| Crystal | Space group | System | Functional | Result |
|---|---|---|---|---|
| Bi1 Pb1 Tl1 | P63mc | - | r2SCAN+rVV10 | crystallographic density Dx 11.30 g/cm3; energy of cohesion 2.58 eV/atom; DOS at EF 0.534 per eV per atom |
| P4 Si5 Zn1 | I4/m | wavelength: 532, thickness: 10 | DFT-PBEsol | metric chroma (C*) 3; planar-surface αs 26 %; visible light transmittance of a film 10 nm thick 7 %; spectral width of the hyperbolic region 0.00 eV; polarization-dependent reflectance difference (532 nm) 1 points |